Computed values

Within RPBE, Rh<sub>2</sub>NiCu<sub>2</sub>Al<sub>5</sub> (space group C2/m) (under uniaxial strain of -0.8% in the [010] direction) is found to have a density of states within about 0.2 eV of the Fermi level of 0.331 states/eV per atom, an energy relative to the unstrained cell of 0.564 meV/atom and a uniaxial stress, positive in tension of -1.609 GPa. TiWO<sub>5</sub> (space group Amm2) (+0.75% (100) biaxial strain) was studied in DFT-PBE, where its density of states within about 0.2 eV of the Fermi level equals 0.076 states/eV per atom, its energy relative to the unstrained cell equals 1.857 meV/atom and its mean in-plane stress, positive in tension equals 3.365 GPa. Within DFT-PBEsol, Co<sub>2</sub>PBi (space group P-6m2) (fixed Co<sub>2</sub>PSb cell) is found to have a density of states within about 0.2 eV of the Fermi level of 0.682 states/eV per atom and a mean Fermi velocity of 4.355 10⁵ m/s. Within DFT-PBEsol, W<sub>5</sub>Nb (space group Cmmm) is found to have a density of states within about 0.2 eV of the Fermi level of 0.410 states/eV per atom. Within DFT-PBEsol, CrNbN<sub>2</sub> (space group R-3m) is found to have a density of states within about 0.2 eV of the Fermi level of 0.512 states/eV per atom, a mean Fermi velocity of 4.901 10⁵ m/s, a spin polarisation near the Fermi level of 1.65 % and a largest spin moment on one atom of 1.753 μB. Within DFT-PBEsol, NbMoRu<sub>2</sub> (space group P4/mmm) (+1.5% equibiaxial strain in (100), other strain components zero) is found to have a density of states within about 0.2 eV of the Fermi level of 1.133 states/eV per atom, an energy relative to the unstrained cell of 12.19 meV/atom and a mean in-plane stress, positive in tension of 8.818 GPa. Within DFT-PBE, PbIn (space group R-3m) is found to have a density of states within about 0.2 eV of the Fermi level of 0.467 states/eV per atom and a mean Fermi velocity of 11.44 10⁵ m/s. Within DFT (LDA), B2 RuTi (space group Pm-3m) is found to have a density of states within about 0.2 eV of the Fermi level of 0.263 states/eV per atom and a mean Fermi velocity of 7.074 10⁵ m/s. A sheet of NbWS4 (+3.6% biaxial strain in its plane) was studied in AM05, where its density of states within about 0.2 eV of the Fermi level equals 0.400 states/eV per atom, its energy relative to the unstrained cell equals 36.57 meV/atom and its mean in-plane stress, positive in tension equals 5.071 N/m. Within DFT-PBE, cubic perovskite PbMoO<sub>3</sub> (space group Pm-3m) (pressurized to 2 GPa) is found to have a density of states within about 0.2 eV of the Fermi level of 0.422 states/eV per atom. LiZn (space group Fd-3m) was studied in DFT (LDA), where its density of states within about 0.2 eV of the Fermi level equals 0.295 states/eV per atom, its mean Fermi velocity equals 10.27 10⁵ m/s, its shear modulus (Hill average) equals 33.73 GPa, its Young's modulus (Hill average) equals 84.23 GPa, its elastic constant C11 equals 75.53 GPa and its elastic constant C12 equals 46.00 GPa. InB<sub>3</sub>N<sub>4</sub> (space group Imm2) (pressurized to 3 GPa) was studied in LAK, where its density of states within about 0.2 eV of the Fermi level equals 0.034 states/eV per atom. An atomically thin sheet of ReSSe (fixed WSSe cell) was studied in DFT-PBE, where its density of states within about 0.2 eV of the Fermi level equals 1.238 states/eV per atom. A15 V<sub>3</sub>Pt was studied in RPBE, where its density of states within about 0.2 eV of the Fermi level equals 1.390 states/eV per atom. Within DFT-PBEsol, dhcp Al (space group P63/mmc) is found to have a density of states within about 0.2 eV of the Fermi level of 0.404 states/eV per atom and a mean Fermi velocity of 13.04 10⁵ m/s. Within DFT-PBE, hexagonal VB<sub>2</sub> is found to have a density of states within about 0.2 eV of the Fermi level of 0.411 states/eV per atom, a mean Fermi velocity of 4.820 10⁵ m/s, a shear modulus (Hill average) of 240.7 GPa, a Young's modulus (Hill average) of 563.0 GPa, an elastic constant C11 of 680.5 GPa and an elastic constant C12 of 121.9 GPa. Measurements on it find a Young's modulus of 510 GPa. Within LDA (VWN), hexagonal Ni<sub>2</sub>In (pressurized to 6 GPa) (remark: doubtful: the average over energy may be far from the value at the Fermi level itself, and can even change the other way) is found to have a density of states within about 0.2 eV of the Fermi level of 0.624 states/eV per atom. NbTaC<sub>2</sub> (space group R-3m) was studied in DFT-PBE, where its density of states within about 0.2 eV of the Fermi level equals 0.336 states/eV per atom and its mean Fermi velocity equals 7.498 10⁵ m/s. maldonite (Au<sub>2</sub>Bi) was studied in TPSS, where its density of states within about 0.2 eV of the Fermi level equals 0.232 states/eV per atom. Within DFT-PBEsol, W<sub>3</sub>Mo<sub>2</sub>C<sub>5</sub> (space group Cm) is found to have a density of states within about 0.2 eV of the Fermi level of 0.176 states/eV per atom. Within DFT-PBEsol, Co9Ag (space group Amm2) is found to have a density of states within about 0.2 eV of the Fermi level of 0.827 states/eV per atom, a spin polarisation near the Fermi level of -62.02 % and a largest spin moment on one atom of 1.695 μB. Within DFT-PBE, Ti2CSi (space group R-3m) is found to have a density of states within about 0.2 eV of the Fermi level of 0.463 states/eV per atom and a mean Fermi velocity of 4.105 10⁵ m/s. CdPbS<sub>2</sub> (space group P4/mmm) (pressurized to 4 GPa) was studied in DFT (r2SCAN), where its density of states within about 0.2 eV of the Fermi level equals 0.103 states/eV per atom. Within DFT (LDA), Ta<sub>3</sub>NbC<sub>4</sub> (space group R-3m) (+1.5% (0001) biaxial strain) is found to have a density of states within about 0.2 eV of the Fermi level of 0.346 states/eV per atom and a mean in-plane stress, positive in tension of 9.088 GPa. Within WC, CoCu2Ga (space group P4mm) (on the lattice of CoCu2Al) is found to have a density of states within about 0.2 eV of the Fermi level of 0.525 states/eV per atom, a mean Fermi velocity of 3.818 10⁵ m/s, a spin polarisation near the Fermi level of 11.00 % and a largest spin moment on one atom of 0.283 μB. Ti<sub>3</sub>VO<sub>6</sub> (space group R3) (under uniaxial strain of +2.25% in the [11-20] direction) was studied in DFT-PBEsol (remark: doubtful), where its density of states within about 0.2 eV of the Fermi level equals 0.272 states/eV per atom. Within DFT (LDA), ZrV<sub>2</sub>SSe<sub>5</sub> (space group P3m1) (fixed ZrSn<sub>2</sub>SSe<sub>5</sub> cell) is found to have a density of states within about 0.2 eV of the Fermi level of 0.720 states/eV per atom, a spin polarisation near the Fermi level of 82.94 % and a largest spin moment on one atom of 1.304 μB. Ni<sub>2</sub>InBi (space group Pmm2) (pressurized to 4 GPa) was studied in vdW-DF, where its density of states within about 0.2 eV of the Fermi level equals 0.456 states/eV per atom and its mean Fermi velocity equals 4.733 10⁵ m/s. Within PW91, B2 NiAl (space group Pm-3m) (under uniaxial strain of -1% in the [111] direction) is found to have a density of states within about 0.2 eV of the Fermi level of 0.419 states/eV per atom, a mean Fermi velocity of 7.011 10⁵ m/s, an energy relative to the unstrained cell of 1.116 meV/atom and a uniaxial stress, positive in tension of -2.954 GPa. Hf<sub>2</sub>Ti<sub>2</sub>VN<sub>5</sub> (space group I4/mmm) (pressurized to 16 GPa) was studied in PW91, where its density of states within about 0.2 eV of the Fermi level equals 0.447 states/eV per atom. Ta<sub>3</sub>GeSi<sub>5</sub> (space group Cm) was studied in TPSS, where its density of states within about 0.2 eV of the Fermi level equals 0.280 states/eV per atom. Ir2PtNiGe4 (space group Pm) was studied in DFT-PBE, where its density of states within about 0.2 eV of the Fermi level equals 0.214 states/eV per atom.